First-principles data

r²SCAN gives Va(Te)^{0} (site 1 of 3) in ordered CdSe0.5Te0.5 in Pm, monoclinic (supercell of 24 atoms) an average outward displacement of the defect's nearest neighbors of -0.314 angstrom and a largest displacement of a host atom of 0.841 angstrom. r²SCAN gives a neutral Ir vacancy in LaHf2Ir2 in I4/mmm (25-atom cell) an average outward displacement of the defect's nearest neighbors of 0.005 angstrom and a largest displacement of a host atom of 0.052 angstrom. r²SCAN predicts that Va(Pd)^{0} (site 3 of 3) in AgPd5 in P4/mmm, tetragonal (supercell of 54 atoms) has an average outward displacement of the defect's nearest neighbors of -0.052 angstrom and a largest displacement of a host atom of 0.055 angstrom. r²SCAN predicts that a neutral Sr vacancy in Sr2NiTeO6 in I4/m (30-atom cell) (remark: not the ground state) has an average outward displacement of the defect's nearest neighbors of 0.071 angstrom and a largest displacement of a host atom of 0.176 angstrom. r²SCAN predicts that Va(Pt)^{0} (site 2 of 7) in Pt13Rh3 in Amm2, orthorhombic (supercell of 32 atoms) has an average outward displacement of the defect's nearest neighbors of -0.067 angstrom and a largest displacement of a host atom of 0.091 angstrom. r²SCAN gives Zn(Cd)^{0} (next to 3 S and 1 Se) in ZnCd5S4Se2 in Pmm2, orthorhombic (supercell of 24 atoms) an average outward displacement of the defect's nearest neighbors of -0.160 angstrom and a largest displacement of a host atom of 0.166 angstrom. r²SCAN gives Va(Pd)^{0} in SnNiPdTi in F-43m, cubic (supercell of 32 atoms) an average outward displacement of the defect's nearest neighbors of -0.107 angstrom and a largest displacement of a host atom of 0.170 angstrom. r²SCAN predicts that Va(C)^{0} (next to 4 Nb and 2 Ta) in ordered Ta0.25Nb0.75C in Pm-3m, cubic (supercell of 32 atoms) has an average outward displacement of the defect's nearest neighbors of 0.100 angstrom and a largest displacement of a host atom of 0.112 angstrom. r²SCAN predicts that Cu(Pt)^{0} (next to 4 Hf and 8 Pt) in CuPt6Hf in P4/mmm, tetragonal (supercell of 32 atoms) has an average outward displacement of the defect's nearest neighbors of -0.028 angstrom and a largest displacement of a host atom of 0.045 angstrom. r²SCAN gives Zn(Mg)^{0} (site 1 of 2) in Zn8LaMg4 in C2/m, monoclinic (supercell of 26 atoms) an average outward displacement of the defect's nearest neighbors of -0.026 angstrom and a largest displacement of a host atom of 0.121 angstrom. r²SCAN predicts that Va(O)^{0} (next to 1 Hf and 1 Zr) in ordered Hf0.75Zr0.25O2 in I-42m, tetragonal (supercell of 24 atoms) (remark: doubtful: the result may have an error that comes from the set-up or the analysis) has an average outward displacement of the defect's nearest neighbors of -0.070 angstrom. r²SCAN predicts that Ga(Mg)^{0} (next to 8 Au, 2 Ga and 4 Mg) in GaAu6Mg5 in C2/m, monoclinic (supercell of 24 atoms) has an average outward displacement of the defect's nearest neighbors of -0.004 angstrom and a largest displacement of a host atom of 0.089 angstrom. r²SCAN predicts that Va(Pd)^{0} (site 2 of 4) in Ni3Pd4Co2Fe3 in Pmm2, orthorhombic (supercell of 48 atoms) has an average outward displacement of the defect's nearest neighbors of -0.085 angstrom and a largest displacement of a host atom of 0.156 angstrom. r²SCAN predicts that Ru(Rh)^{0} in Rh4Ru in C2/m, monoclinic (supercell of 30 atoms) has an average outward displacement of the defect's nearest neighbors of -0.014 angstrom and a largest displacement of a host atom of 0.025 angstrom. r²SCAN gives Va(Ba)^{0} (9-fold site) in Ti4Ba3O9 in R-3m, rhombohedral (supercell of 32 atoms) an average outward displacement of the defect's nearest neighbors of 0.008 angstrom and a largest displacement of a host atom of 0.347 angstrom. r²SCAN gives Si(Ge)^{0} (site 4 of 7) in Ge7Si4C in Cm, monoclinic (supercell of 36 atoms) an average outward displacement of the defect's nearest neighbors of -0.051 angstrom and a largest displacement of a host atom of 0.053 angstrom.